DFT results

[optB88-vdW//rev-vdW-DF2] MoF5(a) → MoF4(a) + F(a) on Si-terminated Mo3Si(110) predosed to a coverage of 17.7 Mo atoms/nm², in-plane cell area 1.35 nm² (remark: the same calculation in rev-vdW-DF2 missed its lab check on clean surfaces' barriers; the clean surface's value is doubtful; further bonds break past the saddle): ΔE_a,app (covered − clean), with gas-phase reference states = -3.13 eV
[r²SCAN+rVV10] TiO2:Al (rutile, 2 Al_Ti + 1 V_O in 8 f.u.), film orientation: (110), strain: 50% of that for lattice match to MoO2, configuration: lowest-energy found, space group: Cm, axes: ideal rutile (a ≤ b) (remark: not checked against measurements; the film keeps a shear from its dopants' order): lattice parameter a = 4.626 Å, length of lattice vector b = 4.626 Å, c = 2.868 Å